HSE06 on r2SCAN+rVV10 geometries run on anatase-type TiO₂ doped with 1 Ti-site Ta and 1 O-site N per 8 formula units, lowest arrangement found, stress-free (remark: the same calculation in r2SCAN+rVV10 missed its lab check; these methods wrongly put other TiO2 phases below rutile) finished: ΔE vs. rutile = -100.6 meV per formula unit